Task: estimate the DFT-r2SCAN result for an O atom (bonded to 1 In and 2 Ga at 1.81 to 2.20 Å) in amorphous InGaZnO₄ with a low mass density of 5.24 g cm⁻³ (defect-free, quenched sample 4) (remark: such values missed their lab check; a learned potential made the glass).
Answer: quadrupole coupling C_Q of ¹⁷O 5.27 MHz and field-gradient asymmetry η 0.51